Calculated properties

* baddeleyite-type HfO2, nitrogen replacing oxygen (N_O), on the O site with 3 Hf neighbours at a mean 2.08 Å, net spin 1 μB at charge +4 and 0 μB at charge +3, in a metastable form at charge +3: HISS (remark: it has rearranged away from the named sites; one charge is never the lowest (negative U); such values missed their lab check) vertical emission energy if radiative (electron capture at charge +4) 2.46 eV, vertical photoionization energy (electron release from charge +3) 6.28 eV